Simulation summary

The band of the O-H stretch of weakly hydrogen-bonded OH bonded to Si (3 modes per cell) at the reacting site before the step O-H* + HfCl4 → O-HfCl3* + HCl on α-quartz SiO$_2$(10$\bar{1}$0) surface with 7.6 vicinal silanols/nm² (supercell cross-section 1.3 nm²) was studied in rev-vdW-DF2 (remark: not checked against measurements), where its out-of-plane IR intensity per cell equals 24 km/mol.